DFT results

According to HSE, Nb₃Pt₂Zr₃ in R32, No. 155 has an electronic DOS in a window of about ±0.4 eV centered on the Fermi energy of 0.515 states/eV per atom.

At the r²SCAN level, the Cd_Al defect (site 1 of 2) in Al₄Cu₂NiRu in Amm2, No. 38 (1 in 16) shows an electronic DOS in a window of about ±0.4 eV centered on the Fermi energy of 0.297 states/eV per atom.

According to WC, Cu2AlS3 in Cc has an electronic DOS in a window of about ±0.4 eV centered on the Fermi energy of 0.510 states/eV per atom.

According to SG4, PtInF6 in C2/m has an electronic DOS in a window of about ±0.4 eV centered on the Fermi energy of 0.344 states/eV per atom.